LaGdO₂ (lanthanum gadolinium oxide) in #166 by r²SCAN -> mass density 8.55 g/cm³, decomposition energy (negative if stable) 32 meV/atom, E_coh 6.47 eV/atom, density of states at the Fermi energy 0.29 per eV per atom
cubic Ti₃Zn₂O₈, Sb_Ti by the study of a defect (r2SCAN, along one configuration coordinate) -> FWHM of the defect emission band at 300 K 0.58 eV, Huang–Rhys parameter S of the defect center 9.8
intermetallic Lu₃Y in #194 by r²SCAN -> max. atomic moment 0.39 μ_B, saturation magnetization 0.23 T, abs((N_↑ − N_↓)/(N_↑ + N_↓)) at EF 7 %, min(E_non-FM) − EFM 10 meV per magnetic atom
La2SnO in Cmcm by r2SCAN+rVV10 -> G 32 GPa, Young's modulus 83 GPa
Ca₂NiN₂ (calcium nickel nitride) in #139 by r²SCAN -> bulk modulus K 93 GPa
Li₄TaNb₃O₁₂ (lithium tantalum niobium oxide) in #146 by HSE06 (on a learned potential's structures, which DFT didn't relax again where its forces were small, with any size correction from that potential's own relaxations, and in HSE06's lattice) -> HSE06 diffusion barrier for interstitial copper along the most favourable path 1.227 eV
Tl2Te5 in C2/m by r2SCAN+rVV10 -> atomic volume 35.1 Å^3/atom
InV₂O₅ (indium vanadium oxide) in #63, (100) slab by r²SCAN -> WF 4.16 eV